Computed values

Compound	Space group	Method	Remark	Top optical phonon [cm-1]
AlErP2O8	I-4m2	SevenNet-0 (machine-learned potential)	without LO-TO splitting	1105